1. A15 V3Ge [Pm-3n], Sb substituting for Ge, 1 in 8: BEEF-vdW D(E) averaged from about 0.4 eV below to about 0.4 eV above E$_F$ 1.272 states/eV per atom
2. trigonal HfPt$_4$S$_2$Se$_8$ [P$\bar{3}$m1, #164], neutral Se-site vacancy (site 4 of 4), 45-atom host supercell, chemical potentials taken from the elemental phases: PET-OMat-S+D3(BJ) (machine-learned potential) E$_f$ 2.08 eV
3. Ir2AuZn3 [P4/mmm], (110) surface, 6.5 Å film: WC vacuum work function 5.07 eV
4. orthorhombic Zr$_3$GeN [Cmcm, #63], O-for-N substitution, site fraction 1/6: HSE06 substitution energy -1.54 eV
5. monoclinic Sr$_2$RuZnO$_6$ [C2/m, #12], Na-for-Sr substitution, site fraction 1/8: r²SCAN max. atomic spin moment m$_s$ 1.058 Bohr magnetons
6. monoclinic Zn$_2$Hg$_3$Se$_2$Te$_3$ [Cm, #8]: r²SCAN crystal density 7.042 g/cc, mean distance to the closest neighbouring atom 2.610 Å, a-axis lattice constant 22.85 Å, b lattice parameter 4.380 Å, c 6.231 Å, cell angle beta (conventional cell) 105.7 degrees
7. Pb2CdSeTe2 [P-3m1], neutral Cd-on-Pb antisite, 24-atom cell: HSE06 mean radial displacement of the defect's first coordination shell (positive outward) -0.130 Å, maximum change in position of a host atom 0.206 Å
8. Ba2Ag2Se3 [P-1], Cd substituting for Ag (site 2 of 2), 1 in 8: HSE06 substitution energy 0.83 eV